{"compound": "FeZn2Al4Ga2", "space_group": "Amm2, no. 38", "method": "MS2", "remark": "doubtful: it includes the strain energy of another functional's geometry", "ΔE_mix vs. P-62m FeZn2Al6 and P-62m FeZn2Ga6 [meV/atom]": -12.48}